When Co2Ni13 [P-1] is calculated with DFT-r2SCAN, the resistivity–mean free path product along the worst axis is 8.17 ×10⁻¹⁶ Ω m² and the spin polarization P of the electric current is 68 %.

When CaCdSn [P-62m] is calculated with DFT-r2SCAN, the electron occupation of the 4d subshell per cadmium atom is 10, the centroid of the occupied Cd 4d PDOS (EF = 0) is -9.60 eV, the electron occupation of the 5s subshell per tin atom is 1.7, the centroid of the occupied Sn 5s PDOS (EF = 0) is -7.61 eV, the electron occupation of the 5p subshell per tin atom is 4.2 and the centroid of the occupied Sn 5p PDOS (EF = 0) is -2.29 eV.